SevenNet-0+D3(BJ) (machine-learned potential) gives monoclinic Mg2Zn2SiGeO8 [#8] a frequency of the highest optical mode at Γ in the computed cell of 1007 cm-1 and a formation energy referenced to the Cm phases of MgZnSiO4 and MgZnGeO4 of 0.509 meV per atom. PBEsol predicts that monoclinic Ag3ICl2Br6 [#12] has a frequency of the highest optical mode at Γ in the computed cell of 177.9 cm-1 and a formation energy referenced to the C2/m phases of AgIBr2 and AgClBr2 of 5.141 meV per atom.